{"compound": "CaMo6S8(01-12) surface", "space_group": "R-3, rhombohedral", "method": "DFT-r2SCAN", "work function Φ [eV]": 5.17}
{"compound": "Zr6NiGa2(20-21) surface", "space_group": "P-62m, hexagonal", "method": "DFT-r2SCAN", "surface energy γ [J/m²]": 1.82}